| crystal | symmetry | system | method | ionization potential (IP) [eV] |
|---|---|---|---|---|
| SrC2-II | C2/c | (10-1) surface | r²SCAN+rVV10 | 5.0 |
| tetragonal ordered Mg0.5Cd0.5Se (112) surface | P-4m2, #115 | - | r²SCAN+rVV10 | 6.3 |